Within GGA-PBEsol, MgCdGa₄O₈ (#160) (remark: doubtful: the cell and its end members may not have kept one structure) is found to have an excess enthalpy over a mechanical mixture of R3m MgGa₂O₄ and R3m CdGa₂O₄ of -0.994 meV/atom.